compound  space group  theory  density of states at the Fermi level with spin-orbit coupling [per eV per atom]
orthorhombic Pt5In  Cmmm  r²SCAN  0.93